According to r²SCAN+rVV10, the reaction O-H* + GaCl3 → O-GaCl2* + HCl at a full inhibitor layer of (dimethylamino)trimethylsilane (bound by SiMe3(NMe2) + H* → SiC3H9* + C2H7N; 2.7 per nm²) on amorphous Al2O3 with 7.2 OH per nm² (1.11 nm² cell) (remark: one patch of a glass that a learned potential made; the slab has a lower form) has a dTS(H–Cl), reacting atoms of 1.50 angstrom, a dTS(Ga–O), reacting atoms of 1.96 angstrom, a dTS(O–H), reacting atoms of 1.26 angstrom and a dTS(Ga–Cl), reacting atoms of 3.06 angstrom. At the r²SCAN+rVV10 level, the reaction O-H* + MoO2Cl2 → O-MoO2Cl* + HCl at a full inhibitor layer of aniline (bound by aniline + OH* → C6H6N* + H2O; 3.4 per nm²) on amorphous SiO2 surface with an OH density of 4.1 nm⁻² (1.45 nm² cell) (remark: one patch of a glass that a learned potential made; the slab has a lower form) shows a dTS(H–Cl), reacting atoms of 1.42 angstrom, a dTS(Mo–O), reacting atoms of 2.16 angstrom, a dTS(O–H), reacting atoms of 1.46 angstrom and a dTS(Mo–Cl), reacting atoms of 2.71 angstrom.